{"formula": "IrRuNi6Ge2Si6", "sg": "R3, rhombohedral", "xc": "DFT-LDA", "remark": "doubtful: it includes the strain energy of another functional's geometry", "E_mix (ref. RuNi3GeSi3 and IrNi3GeSi3, both R3) [meV/atom]": -2.173}